Computed values

crystal	symmetry	case	method	remark	specific surface energy [J/m^2]
Ir3Rh	I4/mmm	(100) surface, 9.5 Å film	MACE-MPA-0 (machine-learned potential)	-	2.75
(1 1 0)-oriented BaInP surface	P4/nmm, tetragonal	9.6 Å thick layer	PBEsol	-	0.32
(1 0 0)-oriented SrAg2GaS4 surface	I-42m, tetragonal	10.1 Å thick layer	r2SCAN	doubtful: the cells may differ in a second way, such as a distortion that only some of them made, so their differences needn't come from the stated change	0.47
(1 1 0)-oriented RuPt surface	P4/nmm, tetragonal	7.6 Å thick layer	HSEsol	doubtful: it includes the strain energy of another functional's geometry	3.06
Zr2TiAl	Fm-3m	(110) surface, 9.5 Å film	MACE-MPA-0 (machine-learned potential)	-	1.48
(10-11)-oriented MgNi2In4 surface	R-3m, rhombohedral	7.4 Å thick layer	HSE06	doubtful: it includes the strain energy of another functional's geometry	0.85
(0 1 0)-oriented CdSiN2 surface	Pna2_1, orthorhombic	10.0 Å thick layer	HISS	doubtful: it includes the strain energy of another functional's geometry	1.97
(1 0 0)-oriented Pd2AuAg2In2 surface	C2/m, monoclinic	13.7 Å thick layer	r2SCAN	-	1.01
(1 1 0)-oriented Hf2TaAu surface	P4/mmm, tetragonal	4.7 Å thick layer	HSE06	doubtful: it includes the strain energy of another functional's geometry	1.93
(11-20)-oriented MnFe3Co3 surface	R3m, rhombohedral	4.9 Å thick layer	r2SCAN	doubtful	2.23
(1 0 0)-oriented ZrCoSi surface	P4/nmm, tetragonal	13.0 Å thick layer	r2SCAN	-	2.43
(0 1 0)-oriented Mg2Rh surface	Cmcm, orthorhombic	13.6 Å thick layer	HSE06	doubtful: it includes the strain energy of another functional's geometry	1.24
(11-20)-oriented Y2SnN surface	R-3m, rhombohedral	5.2 Å thick layer	PBEsol	-	1.41
Ca2LaIr	Pnma	(010) surface, 9.6 Å film	HSE06	doubtful: it includes the strain energy of another functional's geometry	0.53
(0 0 1)-oriented Ti2MoC3 surface	Pnma, orthorhombic	13.7 Å thick layer	PBEsol	-	3.49
(0 0 1)-oriented TaCo2B4 surface	Immm, orthorhombic	6.2 Å thick layer	LDA	doubtful: it includes the strain energy of another functional's geometry	3.06
(0 1 0)-oriented Sc4ZrN5 surface	Immm, orthorhombic	8.9 Å thick layer	r2SCAN	-	1.45
(10-10)-oriented Sr2Ag3In6 surface	P-62m, hexagonal	21.9 Å thick layer	PET-MAD-S 1.6 (machine-learned potential)	-	0.74
(11-20)-oriented RbScGeCl6 surface	P312, trigonal	6.7 Å thick layer	PET-OMat-S+D3(BJ) (machine-learned potential)	-	0.18
(11-20)-oriented Ti4BiN2S surface	P-6m2, hexagonal	6.4 Å thick layer	HSE06	doubtful: it includes the strain energy of another functional's geometry	1.42
(1 0 0)-oriented ZrAu2Al2 surface	P4/nmm, tetragonal	8.1 Å thick layer	HSE06	doubtful: it includes the strain energy of another functional's geometry	1.51
(1 1 0)-oriented Y5ScAl4 surface	P4/mmm, tetragonal	5.0 Å thick layer	WC	doubtful: it includes the strain energy of another functional's geometry	1.26
(1 0 0)-oriented TiMo surface	Pmmn, orthorhombic	8.9 Å thick layer	PBEsol	-	2.47
(1 0 0)-oriented YIrPtSi2 surface	P4/nmm, tetragonal	6.1 Å thick layer	optB88-vdW	doubtful: it includes the strain energy of another functional's geometry	1.88